| Formula | Space group | Case | Functional | Change in distance of the outermost Ca atoms from the slab midplane on relaxation [angstrom] |
|---|---|---|---|---|
| CaPtAl | Pnma | (101) surface, ending in Ca over Pt | r2SCAN | 0.12 |